Within optB86b-vdW, TiTl2 [C2/m] (treated as non-magnetic) is found to have a calculated band gap of 0.00 eV. Within r2SCAN meta-GGA, ScMnSi [Pnma] is found to have a total magnetic moment per atom of 0.00 μB per atom. Th3Pt4Sb4 [P-43m] was studied in r2SCAN meta-GGA, where its ΔE_f equals -1.00 eV per atom. Within r2SCAN meta-GGA, Sr2FeAuS4 [Pmc21] is found to have a total magnetic moment per atom of 0.00 μB per atom. TaMoO4 [P2/c] was studied in r2SCAN meta-GGA, where its ΔE_f equals -2.50 eV per atom. Within r2SCAN meta-GGA, Ni3Pd5 [Im-3m] is found to have a total magnetic moment per atom of 0.53 μB per atom. LiCa5CoPd3N2 [Pmm2] (double counting: fixed, bands: pbesol, kelvin: 600) was studied in PBEsol+DMFT at 600 K with a fixed double counting, paramagnetic, where its DMFT spectral gap in the paramagnetic state equals 0.0 eV, its correlation-induced mass enhancement calculated with DMFT equals 3.11, its linear specific-heat coefficient γ (DMFT, per f.u.) equals 41.8 mJ/(mol K²), its largest screened local moment along one axis from paramagnetic DMFT equals 1.24 μ_B and its largest instantaneous local magnetic moment along one axis from DMFT equals 1.72 μ_B. La2HfO5 [Pnma] was studied in r2SCAN meta-GGA, where its ΔE_f equals -3.77 eV per atom. PtGaSi2 [Cmcm] was studied in r2SCAN meta-GGA, where its ΔE_f equals -0.40 eV per atom. Within SCAN, Li6Cu5AuAs2OCl2 [P4/mmm] is found to have a bulk modulus of 53 GPa. SrNiHf2O6 [Pmn21] was studied in r2SCAN+U (remark: the magnetic order is undecided), where its largest site-resolved magnetic moment equals 1.71 μ_B, its saturation magnetization equals 0.00 T and its energetic preference for ferromagnetism over the lowest-lying alternative ordering equals -1 meV per magnetic atom. CoGeS3 [Cc] (double counting: following, bands: pbesol, kelvin: 600) was studied in PBEsol+DMFT at 600 K, where its magnetic-ion PDOS normalized to the total DOS at the poorer DMFT gap edge (0 when the gap is absent or determined by a wide band) equals 37 %. Co4Rh [I4/m] was studied in r2SCAN meta-GGA, where its largest site-resolved magnetic moment equals 2.05 μ_B, its saturation magnetization equals 1.72 T, its magnitude of the spin polarization at the Fermi level equals 63 % and its energetic preference for ferromagnetism over the lowest-lying alternative ordering equals 242 meV per magnetic atom. K2RhO3 [Immm] was studied in HSE06 hybrid DFT, where its calculated band gap equals 0.00 eV. Within r2SCAN meta-GGA, Co4Ge [I4/m] is found to have a largest site-resolved magnetic moment of 1.84 μ_B, a saturation magnetization of 1.42 T, a magnitude of the spin polarization at the Fermi level of 62 % and an energetic preference for ferromagnetism over the lowest-lying alternative ordering of 90 meV per magnetic atom. Within r2SCAN+rVV10, LaScC2 [I-4] is found to have a total magnetic moment per atom of 0.00 μB per atom.